Compound, Case, Theory, Remark, Result
bare Mo(110), "Ti atom (bonded to 4 O) of intact adsorbed Ti(OiPr)4, coverage 0.65 per nm²", PBEsol ΔSCF on r2SCAN+rVV10 geometries, not checked against measurements; less sure for a transition metal in a compound, "core-level Ti 2p3/2 binding-energy shift (relative to Ti bonded to 4 O in gaseous Ti(OiPr)4, after adding the adsorbate-free surface's work function) -1.84 eV"
"TiO2(101) (anatase, clean surface)", "surface Ti atom (bonded to 5 O, and to Cl of the adsorbate; 0.8 Å below the adsorbate-free surface's top heavy atom) beside reacted SiH2Cl2 (split into ClH2Si (on O and Ti) and Cl (on Ti)), adsorbed at an areal density of 0.86/nm²", PBEsol ΔSCF on r2SCAN+rVV10 geometries, "its lab check passed, but had no case like this; other products may be lower; less sure for a transition metal in a compound", XPS chemical shift of Ti 2p3/2 from the substrate component -0.10 eV
clean C54-TiSi2(001), "surface Ti atom (bonded to H and 8 Si, and to Si of the adsorbate; 0.1 Å above the adsorbate-free surface's top heavy atom) beside intact adsorbed SiH3(NiPr2), adsorbed at an areal density of 0.64/nm²", r2SCAN ΔSCF on r2SCAN+rVV10 geometries, "its lab check passed, but had no case like this; the thin slab distorts; the surface is metastable, as it has a lower form; a bond of the surface opens", XPS chemical shift of Ti 2p3/2 from the substrate component 0.51 eV; Ti 2p3/2 BE shift from the substrate line (initial-state part only) 0.75 eV; final-state term of ΔEB(Ti 2p3/2) relative to the substrate peak -0.24 eV
bare TiN(100), "surface Ti atom (bonded to 5 N, and to Cl of the adsorbate; 0.1 Å below the adsorbate-free surface's top heavy atom; one of 2 alike) beside intact adsorbed SiCl2, coverage 0.86 per nm²", PBEsol ΔSCF on r2SCAN+rVV10 geometries, "its lab check passed, but had no case like this", XPS chemical shift of Ti 2p3/2 from the substrate component 0.00 eV